First-principles data

K2NbBr2I4 (I4/mmm, no. 139) by SevenNet-0 (machine-learned potential) (remark: doubtful: it relaxed to a cell whose proportions differ from the given one's by over 8%; without LO-TO splitting) => ω_max(Γ) 231 cm^-1
C3S8 (P-1), at 3 GPa by MACE-MPA-0+D3(BJ) (machine-learned potential) (remark: without LO-TO splitting) => ω_max(Γ) 1417 cm^-1